Simulation summary

formula & space group & method & average DOS within approximately ±0.4 eV of the Fermi level [states/eV per atom] \\
\hline
Pd7SnP2Te2 & I4/mmm & rev-vdW-DF2 & 0.395 \\
TiPt3S3Te3Se2 & Cm & EV93 & 0.207 \\